compound & method & remark & log10(k$_f$/s⁻¹) at 200 °C & log10(k$_f$/s⁻¹) at 300 °C & log10(k$_f$/s⁻¹) at 400 °C & log10 of the reverse rate constant in s⁻¹ at 300 °C, per site at unit coverages \\
\hline
the reaction CH2C(CH2)C(CH)CH* → CH2C(CH2)CCH* + CH* on Ru/Si-terminated CsCl-type RuSi(110) & harmonic transition-state theory on rev-vdW-DF2 & this method missed its lab check on barriers; the surface itself rearranges & 1.2 & 3.3 & 4.9 & 7.4 \\